Simulation summary

Task: estimate the HSE06 on r2SCAN geometries result for an O atom (bonded to 1 In and 2 Ga; 2.56 Å from the defect) at an O vacancy holding two H (charge 0; as two H on metals; the missing O was bonded to 2 In and 1 Ga; nearest metals Ga at 1.8 Å, In at 2.1 Å, In at 2.4 Å, Ga at 3.4 Å and Zn at 3.5 Å) in a-InGaZnO (In:Ga:Zn = 3:1:2) (remark: such values missed their lab check; a learned potential made the glass).
Answer: quadrupole coupling C_Q of ¹⁷O 5.63 MHz

Task: estimate the rev-vdW-DF2//r2SCAN+rVV10 result for the reaction Ru(EtCp)* + H2 → RuH(EtCp)* + H* (with that H on an atom that held the fragment) on methylated amorphous SiO2 (a model of SiOCH), with 2.8 Si-CH3 and 1.4 OH per nm², carrying the product of O-H* + Ru(EtCp)(dmpd) → O-Ru(EtCp)* + Hdmpd (1.45 nm² supercell) (remark: not checked against measurements; one patch of a glass that a learned potential made; the precursor's own reaction is doubtful; the slab may have a lower form).
Answer: activation barrier (from the adsorbed state) 0.97 eV, transition-state energy (relative to the separated reactants) 0.55 eV and reaction energy (from the separated reactants to the adsorbed products) 0.50 eV

Q: What does r²SCAN give for an arsenic substitutional on gallium (As$_{Ga}$) in hexagonal GaN (charge 0, atom: N with 4 Ga at 1.87 to 2.21 Å, 2.7 Å from the defect)?
A: The Bader charge of N (ground state) is -1.61 e and the change in the Bader charge of N (from the perfect crystal) is 0.00 e.

Task: estimate the r2SCAN+rVV10 result for tetrakis(dimethylamido)molybdenum adsorbed on a full inhibitor layer of butanethiol (bound by BuSH → C4H9S* + ½ H2; 5.9 per nm²), less one molecule per cell, on bare molybdenum(110) (1.54 nm² supercell) (remark: its electronic state is in doubt).
Answer: shortest distance from the molecule's N to an inhibitor's H 2.57 Å, height of the precursor's Mo above the undisturbed layer's top heavy atom 4.0 Å and net Bader charge of the adsorbed molecule 0.05 e

Q: What does RPBE on r2SCAN geometries give for substitutional Au solute on the Pt site at a coherent (111) twin boundary in Pt (space group #225) (remark: not checked against measurements)?
A: The segregation energy (on the site nearest the fault plane, negative if bound) is -0.029 eV and the segregation energy (on the lowest site near the fault, negative if bound) is -0.028 eV.

Task: estimate the B2GP-PLYP-D3(BJ)//ωB97X-D3(BJ) result for the gas-phase dissociation SnMe3F → SnMe2F + CH3 (remark: not checked against measurements).
Answer: bond dissociation energy at 0 K 2.90 eV

Task: estimate the B2GP-PLYP-D3(BJ)//ωB97X-D3(BJ) result for the gas-phase dissociative ionization e⁻ + SiMe(OMe) → SiMe + OCH3⁺ (rearranged) + 2 e⁻ (remark: not checked against measurements).
Answer: thermochemical threshold energy at 0 K 11.89 eV

Task: estimate the r²SCAN result for the hydrogen–hydrogen complex (H$_{i}$–H$_{i}$) in α-Al$_{2}$O$_{3}$ (charge +2, C1 symmetry, local vibrational mode: the 3rd highest of 6, a bend or wag of H across its bond to O).
Answer: harmonic wavenumber 1277 cm-1, harmonic wavenumber (D in place of H at both of the defect's H) 940 cm-1 and harmonic wavenumber (¹⁸O in place of ¹⁶O at an O 0.99 Å from the defect's H) 1274 cm-1